An In atom (neighbours O at 2.09, 2.23, 2.24, 2.34 and 2.58 Å; H at 1.83 Å; nearest metal In at 3.19 Å; 1.83 Å from the defect) at an O vacancy with one H 3.3 Å away (charge -1; as H on metal; the missing O was bonded to 3 In; the metals nearest to the vacant site are In at 1.4 Å, In at 1.9 Å, In at 2.3 Å, In at 3.1 Å and In at 3.8 Å) in amorphous In2O3 was studied in r²SCAN (remark: such values missed their lab check, which had only other elements; a learned potential made the glass; metals trap two of the electrons, and in HSE06 such forms are almost never as stable as charge +1; the sign means little, as η is near 1), where its QCC C_Q for In-115 equals 321 MHz and its electric-field-gradient (EFG) asymmetry η equals 0.90.
Within LAK on r2SCAN geometries, an In atom (bonded to 5 O; 3.17 Å from the defect) at an O vacancy holding one H (charge -1; as H on metal; the missing O was bonded to 2 In, 1 Ga and 1 Zn; nearest metals Zn at 2.0 Å, Ga at 2.1 Å, In at 2.3 Å, In at 2.5 Å and In at 3.2 Å) in a-In–Ga–Zn–O with cation ratio In:Ga:Zn = 3:1:1 (remark: such values missed their lab check, which had only other elements; a learned potential made the glass; it may ionize in a larger cell; metals trap two of the electrons, and in HSE06 such forms are almost never as stable as charge +1) is found to have a QCC C_Q for In-115 of 264 MHz.
Within r²SCAN, an In atom (with a share of the trapped electrons; neighbours O at 2.07, 2.24, 2.24 and 2.61 Å; nearest metal Zn at 2.80 Å; 2.66 Å from the defect) at interstitial H (charge -1; as a hydroxyl; nearest metals Zn at 2.5 Å, In at 2.7 Å, Zn at 2.7 Å, Zn at 2.8 Å and In at 3.1 Å) in a-In–Ga–Zn–O with cation ratio In:Ga:Zn = 2:1:3 (remark: such values missed their lab check, which had only other elements; a learned potential made the glass; metals trap two of the electrons, and in HSE06 such forms are almost never as stable as charge +1; includes a lasting rearrangement of the glass) is found to have a QCC C_Q for In-115 of -383 MHz and an electric-field-gradient (EFG) asymmetry η of 0.13.
Within LAK on r2SCAN geometries, an In atom (bonded to 6 O; 3.47 Å from the defect) at an O vacancy holding one H (charge -1; as H on metal; the missing O was bonded to 1 In and 2 Ga; nearest metals Ga at 2.0 Å, Ga at 2.2 Å, In at 2.3 Å, In at 2.8 Å and In at 3.5 Å) in amorphous ternary oxide containing indium and gallium in a mole ratio of 1 to 1 (remark: such values missed their lab check, which had only other elements; a learned potential made the glass; metals trap two of the electrons, and in HSE06 such forms are almost never as stable as charge +1; includes a lasting rearrangement of the glass) is found to have a QCC C_Q for In-115 of -219 MHz.
Within r2SCAN with semicore states, an In atom (bonded to 6 O at 2.12 to 2.65 Å) in amorphous ternary oxide containing indium and gallium in a mole ratio of 2 to 1 (undefected host, quenched structure no. 8) (remark: such values missed their lab check, which had only other elements; a learned potential made the glass) is found to have a QCC C_Q for In-115 of -285 MHz.
Within LAK on r2SCAN geometries, an In atom (bonded to 6 O at 2.13 to 2.35 Å) (the lower in coupling of 2 such) in amorphous ternary oxide containing indium and zinc in a mole ratio of 2 to 1 (undefected host, quenched structure no. 3) (remark: such values missed their lab check, which had only other elements; a learned potential made the glass) is found to have a QCC C_Q for In-115 of -177 MHz.
An In atom (bonded to 5 O and 1 H; to 6 O without the defect; 1.97 Å from the defect) at an O vacancy holding one H (charge -1; as H on metal; the missing O was bonded to 4 In; nearest metals In at 2.0 Å, In at 2.2 Å, In at 2.3 Å, In at 2.4 Å and Zn at 3.3 Å) in amorphous ternary oxide containing indium and zinc in a mole ratio of 5 to 1 was studied in HSE06 on r2SCAN geometries (remark: such values missed their lab check, which had only other elements; a learned potential made the glass; it may ionize in a larger cell; metals trap two of the electrons, and in HSE06 such forms are almost never as stable as charge +1), where its QCC C_Q for In-115 equals -115 MHz.
Within LAK on r2SCAN geometries, an In atom (bonded to 6 O; 3.01 Å from the defect) at interstitial H (charge +1; as a hydroxyl; nearest metals Zn at 2.5 Å, In at 2.8 Å, In at 2.9 Å, In at 3.0 Å and In at 3.0 Å) in a-In–Ga–Zn–O with cation ratio In:Ga:Zn = 10:1:1 (remark: such values missed their lab check, which had only other elements; a learned potential made the glass; the structure isn't a minimum in HSE06; includes a lasting rearrangement of the glass) is found to have a QCC C_Q for In-115 of -166 MHz.
Within HSE06 on r2SCAN geometries, an In atom (neighbours O at 2.08, 2.10, 2.11 and 2.16 Å; H at 1.83 Å; nearest metal Zn at 2.85 Å; 1.83 Å from the defect) at interstitial H (charge -1; as H on metal; nearest metals In at 1.8 Å, Zn at 1.9 Å, Zn at 2.1 Å, In at 2.9 Å and In at 2.9 Å) in amorphous In-Zn oxide (In:Zn = 1:2) (remark: such values missed their lab check, which had only other elements; a learned potential made the glass; usually not the lowest form at this charge) is found to have a QCC C_Q for In-115 of 251 MHz and an electric-field-gradient (EFG) asymmetry η of 0.29.
Within r²SCAN, an In atom (bonded to 6 O; 3.56 Å from the defect) at an O vacancy (charge +2; the missing O was bonded to 2 In and 2 Zn; nearest metals In at 2.4 Å, In at 2.5 Å, Zn at 2.5 Å, Zn at 2.9 Å and Zn at 2.9 Å) in amorphous ternary oxide containing indium and zinc in a mole ratio of 1 to 3 (remark: such values missed their lab check, which had only other elements; a learned potential made the glass) is found to have a QCC C_Q for In-115 of -288 MHz and an electric-field-gradient (EFG) asymmetry η of 0.56.
Within r2SCAN with semicore states, an In atom (bonded to 6 O at 2.10 to 2.50 Å) in amorphous ternary oxide containing indium and gallium in a mole ratio of 1 to 2 (undefected host, quenched structure no. 6) (remark: such values missed their lab check, which had only other elements; a learned potential made the glass) is found to have a QCC C_Q for In-115 of 197 MHz.
Within LAK on r2SCAN geometries, an In atom (bonded to 7 O; 3.25 Å from the defect) at interstitial H (charge +1; as a hydroxyl; nearest metals In at 2.6 Å, Ga at 2.6 Å, Ga at 2.7 Å, In at 2.9 Å and In at 2.9 Å) in amorphous ternary oxide containing indium and gallium in a mole ratio of 3 to 1 (remark: such values missed their lab check, which had only other elements; a learned potential made the glass; the sign means little, as η is near 1) is found to have a QCC C_Q for In-115 of 72 MHz.
An In atom (bonded to 6 O; to 5 O without the defect; 3.71 Å from the defect) at an O vacancy (charge 0; the missing O was bonded to 3 Ga; nearest metals Ga at 1.5 Å, Ga at 1.5 Å, Ga at 3.4 Å, Ga at 3.7 Å and Ga at 3.7 Å) in amorphous ternary oxide containing indium and gallium in a mole ratio of 1 to 5 was studied in HSE06 on r2SCAN geometries (remark: such values missed their lab check, which had only other elements; a learned potential made the glass; includes a lasting rearrangement of the glass), where its QCC C_Q for In-115 equals 197 MHz.
Within LAK on r2SCAN geometries, an In atom (bonded to 5 O; 3.54 Å from the defect) at an O vacancy holding two H (charge 0; as two H on metals; the missing O was bonded to 1 In, 1 Ga and 1 Zn; nearest metals Ga at 1.7 Å, Zn at 2.1 Å, In at 2.2 Å, Zn at 3.4 Å and Ga at 3.5 Å) in a-In–Ga–Zn–O with cation ratio In:Ga:Zn = 2:1:2 (remark: such values missed their lab check, which had only other elements; a learned potential made the glass) is found to have a QCC C_Q for In-115 of -279 MHz.
Within r²SCAN, an In atom (bonded to 6 O; 2.25 Å from the defect) at an O vacancy (charge +2; the missing O was bonded to 2 In, 1 Ga and 1 Zn; nearest metals In at 2.3 Å, In at 2.3 Å, Ga at 2.3 Å, Zn at 2.4 Å and Ga at 3.6 Å) in a-In–Ga–Zn–O with cation ratio In:Ga:Zn = 3:2:1 (remark: such values missed their lab check, which had only other elements; a learned potential made the glass; includes a lasting rearrangement of the glass) is found to have a QCC C_Q for In-115 of 112 MHz and an electric-field-gradient (EFG) asymmetry η of 0.79.
An In atom (bonded to 6 O; 3.52 Å from the defect) at an O vacancy with one H 3.9 Å away (charge -1; as H on metal; the missing O was bonded to 1 In, 2 Ga and 1 Zn; the metals nearest to the vacant site are Ga at 1.8 Å, In at 2.0 Å, In at 2.2 Å, Zn at 2.5 Å and In at 3.2 Å) in a-In–Ga–Zn–O with cation ratio In:Ga:Zn = 1:2:1 was studied in r²SCAN (remark: such values missed their lab check, which had only other elements; a learned potential made the glass; the structure isn't a minimum in HSE06; metals trap two of the electrons, and in HSE06 such forms are almost never as stable as charge +1), where its QCC C_Q for In-115 equals -410 MHz and its electric-field-gradient (EFG) asymmetry η equals 0.59.
An In atom (bonded to 4 O; 3.57 Å from the defect) at interstitial H (charge +1; as a hydroxyl; nearest metals Ga at 2.4 Å, Ga at 2.5 Å, Ga at 3.2 Å, Ga at 3.2 Å and In at 3.5 Å) in amorphous In-Ga-Zn oxide (In:Ga:Zn = 2:3:1) was studied in r²SCAN (remark: such values missed their lab check, which had only other elements; a learned potential made the glass; includes a lasting rearrangement of the glass; the sign means little, as η is near 1), where its QCC C_Q for In-115 equals 201 MHz and its electric-field-gradient (EFG) asymmetry η equals 0.98.
Within LAK on r2SCAN geometries, an In atom (bonded to 5 O; 3.42 Å from the defect) at an O vacancy with one H 2.2 Å away (charge -1; as H on metal; the missing O was bonded to 1 Ga and 2 Zn; the metals nearest to the vacant site are Zn at 1.6 Å, Ga at 1.7 Å, Zn at 1.7 Å, Zn at 2.7 Å and Zn at 3.3 Å) in amorphous-phase InGaZnO₄ (remark: such values missed their lab check, which had only other elements; a learned potential made the glass; it may ionize in a larger cell; metals trap two of the electrons, and in HSE06 such forms are almost never as stable as charge +1) is found to have a QCC C_Q for In-115 of -157 MHz.
An In atom (bonded to 6 O; 2.65 Å from the defect) at interstitial H (charge -1; as H on metal; nearest metals In at 1.9 Å, In at 2.0 Å, In at 2.6 Å, In at 3.2 Å and In at 3.5 Å) in amorphous In-Zn oxide (In:Zn = 1:1) was studied in HSE06 on r2SCAN geometries (remark: such values missed their lab check, which had only other elements; a learned potential made the glass; usually not the lowest form at this charge), where its QCC C_Q for In-115 equals -96 MHz.
Within LAK on r2SCAN geometries, an In atom (bonded to 6 O; 2.48 Å from the defect) at interstitial H (charge -1; as a hydroxyl; nearest metals Zn at 2.5 Å, In at 2.5 Å, In at 2.7 Å, In at 2.8 Å and In at 3.0 Å) in a-In–Ga–Zn–O with cation ratio In:Ga:Zn = 4:1:1 (remark: such values missed their lab check, which had only other elements; a learned potential made the glass; metals trap two of the electrons, and in HSE06 such forms are almost never as stable as charge +1; includes a lasting rearrangement of the glass) is found to have a QCC C_Q for In-115 of -278 MHz.
An In atom (bonded to 4 O; 3.98 Å from the defect) at an O vacancy holding one H (charge +1; as H on metal; the missing O was bonded to 4 Zn; nearest metals Zn at 1.8 Å, Zn at 2.1 Å, Zn at 2.7 Å, Zn at 2.8 Å and Ga at 3.5 Å) in a-In–Ga–Zn–O with cation ratio In:Ga:Zn = 1:3:6 was studied in HSE06 on r2SCAN geometries (remark: such values missed their lab check, which had only other elements; a learned potential made the glass), where its QCC C_Q for In-115 equals -293 MHz.